[r2SCAN ΔSCF on r2SCAN+rVV10 geometries] bare GaN(10-10), surface Ga atom (bonded to 4 N, and to Al of the adsorbate; 1.2 Å below the adsorbate-free surface's top heavy atom) beside intact adsorbed AlCl3, coverage 1.01 per nm² (remark: its lab check passed, but had no case like this; its calibration, in a metal, may not carry over; at best metastable, as a reacted form is lower): BE(Ga 2p3/2) relative to E_vac of the surface prior to adsorption (single-line experimental calibration) = 1121.78 eV
[r2SCAN ΔSCF on r2SCAN+rVV10 geometries] pristine (010) facet of β-phase Ga2O3, surface Ga atom (bonded to 5 O; 1.7 Å below the adsorbate-free surface's top heavy atom) beside reacted AlEt3 (split into C4H10Al (on Ga and O) and C2H5 (on Ga)), surface concentration Γ = 0.73 nm⁻² (remark: its lab check passed, but had no case like this; the surface is metastable, as it has a lower form; its calibration, in a metal, may not carry over; other products may be lower): BE(Ga 2p3/2) relative to E_vac of the surface prior to adsorption (single-line experimental calibration) = 1123.54 eV